| Compound | Space group | Case | Method | Result | experimental value |
|---|---|---|---|---|---|
| Ga<sub>2</sub>Li<sub>4</sub>Ru | R-3m | - | r2SCAN, quasi-harmonic to first order | mean linear thermal expansion at 300 K by r2SCAN 29.2 10⁻⁶/K; mean Grüneisen parameter at 300 K by r2SCAN 1.04; thermal pressure coefficient at 300 K by r2SCAN 2.58 MPa/K | - |
| BO<sub>4</sub>P | I-4 | temperature: 300 | Boltzmann equation in PET-MAD, on a structure that the potential relaxed and DFT didn't | mean lattice thermal conductivity at 300 K by the Boltzmann equation in a learned potential 44.59 W/(m K); lattice thermal conductivity in its best direction at 300 K by the Boltzmann equation in a learned potential 47.10 W/(m K); lattice thermal conductivity in its worst direction at 300 K by the Boltzmann equation in a learned potential 39.59 W/(m K); ratio of the best direction's lattice thermal conductivity to the worst's at 300 K by the Boltzmann equation in a learned potential 1.19; mean lattice thermal conductivity with one isotope of each element at 300 K by the Boltzmann equation in a learned potential 44.79 W/(m K); mean width of the phonons, as a share of their frequency, at 300 K by the Boltzmann equation in a learned potential 0.73 % | - |
| Be<sub>3</sub>MgN<sub>4</sub>Si | P4<sub>2</sub>/m | - | HSE06 hybrid DFT | energy of formation -1.1 eV/atom | - |
| BeSiS3 | P42/mnm | - | r2SCAN meta-GGA | bulk modulus 48 GPa | - |
| C40 Si<sub>2</sub>Ta | - | - | r2SCAN+rVV10 | energy of formation -0.5 eV/atom | formation enthalpy -28.5 kcal/mol (hexagonal, 298 K) |
| CCuTa<sub>2</sub> | P6<sub>3</sub>/mmc | - | r2SCAN meta-GGA | energy of formation -0.3 eV/atom | - |
| KNaO<sub>6</sub>TaW | P4/mmm | - | r2SCAN meta-GGA | bulk modulus 219 GPa | - |
| CrLu<sub>2</sub>O<sub>8</sub>Th | P-42m | - | r2SCAN meta-GGA | volume 13 Å³/atom | - |
| Cl<sub>4</sub>H<sub>2</sub>SZn<sub>4</sub> | P6<sub>3</sub>mc | - | HSE06 hybrid DFT | volume 24 Å³/atom | - |
| FeHfTe | F-43m | - | r2SCAN meta-GGA | net moment 0.0 μB/atom | - |
| BaNbO<sub>6</sub>TiTl | R3m | - | HSE06 hybrid DFT | volume 13 Å³/atom | - |
| AlBe<sub>2</sub>Ir | Fm-3m | - | r2SCAN meta-GGA | bulk modulus 189 GPa | - |